Calculated properties

Cd4KSb3 (space group P4/mmm, No. 123)
functional: MACE-MPA-0 (machine-learned potential)
E_f: -0.17 eV/atom

ordered Sc0.5Al0.5N (space group R3m, No. 160), +3% biaxial strain in the (0001) plane, other dimensions held
functional: r²SCAN
mean nearest-neighbor separation: 1.979 angstrom
shortest center-to-vertex distance in the N coordination polyhedron: 1.904 angstrom
maximum distance from N to its first-shell neighbors: 2.162 angstrom

Al3Cu2Ta (space group P4/mmm, No. 123)
functional: MS2
N(E) within ~0.2 eV of EF: 0.367 states/eV per atom

Ga3P2Bi (space group P3m1, No. 156)
functional: r²SCAN
remark: without LO-TO splitting
maximum zone-center phonon frequency (no LO-TO splitting): 356 cm^-1

Mg4ClF7 (space group Pm)
functional: HSE
theoretical bandgap energy: 5.89 eV

In3Co2Zr3 (space group P-62m, No. 189)
functional: HSE
mean atomic volume: 18.6 A^3/atom

AuCo7 (space group Fm-3m, No. 225)
functional: r²SCAN
remark: without LO-TO splitting
maximum zone-center phonon frequency (no LO-TO splitting): 294 cm^-1

Ag2YLiP2 (space group P-3m1, No. 164)
functional: MACE-MPA-0 (machine-learned potential)
E_f: -0.65 eV/atom

ordered BaSe0.5S0.25Te0.25 (space group Pmmm, No. 47)
functional: MGGAC
directionally averaged hole effective mass (harmonic mean): 0.627 m₀

InSr2O3F (space group P4/nmm, No. 129)
functional: HSE
theoretical bandgap energy: 3.56 eV

ZrCu2Cl6 (space group R3, No. 146)
functional: HSE06+D3(BJ)
remark: without LO-TO splitting
maximum zone-center phonon frequency (no LO-TO splitting): 335 cm^-1

ordered Hg0.2Zn0.8Se0.4Te0.6 (space group R3m, No. 160)
functional: rev-vdW-DF2
remark: doubtful: it includes the strain energy of another functional's geometry
E_f: -0.41 eV/atom